First-principles data

With r2SCAN+rVV10 with HSE06 band edges, we obtain for the point defect Re_In in ZB InP (at the chemical-potential limit giving the lowest formation energy, Δμ(Re) = -0.15 eV, Δμ(In) = -0.05 eV (elemental references)) (remark: the defect may not keep this charge in a larger cell; not checked against measurements) a formation energy with Fermi level at valence band top (charge +3) of 2.20 eV.